* 3C-SiC (F-43m), B on C's site next to N on C's site, 3C polytype, charge +1, spin 1/2, about Cs symmetry, nucleus: Si with 2 C at 1.87 Å, 1 B at 1.91 Å and 1 N at 1.92 Å, 1.91 Å from the atom with the most spin: r2SCAN on HSE06 geometries Voronoi spin population of the atom 0.000 electrons
* monoclinic ZrO2 (P2_1/c), Mg_Zr center, charge -2, C1 symmetry, atom: the defect's Mg, with 7 O as neighbours: HSE06 at r2SCAN's lattice Einstein frequency along the stiffest axis (all other atoms fixed) 308 1/cm
* bare (111) face of Cu2O, Ga atom (in C4H10Ga; bonded to 2 C, and to 2 O of the surface) of reacted GaEt3 (split into C4H10Ga (on O) and C2H5CuO (with CuO from the slab, with no bond to the surface)), coverage 0.81 per nm²: r2SCAN ΔSCF on r2SCAN+rVV10 geometries (remark: not checked against measurements; another termination may be more stable; the surface is metastable, as it has a lower form; includes a rearrangement of the slab; other products may be lower) Ga 2p3/2 chemical shift relative to Ga bonded to 3 C in gaseous triethylgallium -0.86 eV, initial-state part of the Ga 2p3/2 shift (relative to Ga bonded to 3 C in gaseous GaEt3) 0.49 eV, final-state (screening) part of the Ga 2p3/2 shift (relative to Ga bonded to 3 C in gaseous GaEt3) -1.35 eV
* vapor-phase conversion of Ti(CH3)Cl3 to Ti(CH3N(CH3)NH)(CH3)Cl2 by protonolysis with (CH3)2NNH2 (byproduct HCl): PW6B95-D3(BJ)//ωB97X-D3(BJ) (remark: the same calculation in ωB97M-V missed its lab check on transition metals' reaction enthalpies) enthalpy of reaction at 298 K 15.5 kJ mol⁻¹
* Σ3 (111) symmetric tilt grain boundary about the [1-10] axis in CsCl-type NiAl, with Co substituting for Ni, 7.04 solute atoms per nm²: PBEsol + Landauer transport (remark: the same calculation in r2SCAN missed its lab check on pure metals' clean boundaries; what a magnetic solute adds depends strongly on the functional; the functionals differ on the solute's moment; may not be converged; its magnetic state is unsure) change in specific resistance relative to the clean grain boundary 0.243 fΩ m², resistance-area product 0.922 fΩ m², average electron reflection coefficient 50.0 %, Landauer conductance per unit area 0.5420 ×10¹⁵ S/m²
* As dangling bond (backed by one As, one Ga and one In) with added O near the interface of Al2O3 on As-terminated In0.5Ga0.5As(001), 0.9 Å into the In0.5Ga0.5As from interface 1, the upper As-terminated (001) face of In0.5Ga0.5As against Al2O3: HSE06 (remark: one site in one model; the passivant also bonds to other atoms) total spin magnetic moment (q = 0) 1 μB, shortest interatomic distance from the O atom to a bonded neighbour, As, charge state 0 1.748 Å, net atomic charge on the O atom from IAO population analysis, charge state 0 -0.79 e, peak single-atom spin from Hirshfeld population analysis, on As, in the 0 charge state 0.53 μB
* bilayer of GaSe-type GaInS2 (S-In-Ga-S from the bottom) on SnSe2 midway between AbC AccA and AbC BaaB stacking, sites lettered from the bottom, anions in capitals, strained to a common lattice: optB86b-vdW (remark: not checked against measurements) potential step (top vacuum minus bottom vacuum) 270.8 mV
* gas-phase conversion of Ti(CH3)Cl3 to Ti(CH3)Cl2I via protonolysis by HI with release of HCl: CCSD(T)//ωB97X-D3(BJ) (remark: the same calculation in ωB97M-V missed its lab check on transition metals' reaction enthalpies) enthalpy of reaction at 298 K 7.8 kJ mol⁻¹